First-principles data

Formula, Space group, Case, Method, Remark, E_surf [J m-2]
Pt8Zn, R-3, (2-1-13) facet, r2SCAN, -, 1.61
CuGaTe2, Pna21, (210) surface, r²SCAN+rVV10, may be polar, 0.51
La2W3O12, C2/c, (11-1) facet, r2SCAN, -, 0.53
V3W2Re2Os2Al, I4/mmm, (105) facet, r2SCAN, -, 3.60